Computed values

[GW (G0W0@r2SCAN)] PtSeO4 [Cmcm], on the lattice of NiSeO4: computed VBM–CBM gap = 1.64 eV
[WC] Mn2AgAl3 [P4/mmm], -4.5% uniaxial strain along [001]: E_strain = 4.458 meV atom⁻¹, uniaxial stress (+ tensile, − compressive) = -1.808 GPa
[SevenNet-l3i5+D3(BJ) (machine-learned potential)] ScAgSe2 [C2/m] (remark: without LO-TO splitting): highest Γ-point phonon frequency = 262 cm-1
[DFT (PBEsol)] Ge3Nb3N4O6 [Amm2]: density of states within about 0.4 eV of the Fermi energy = 0.214 states/eV per atom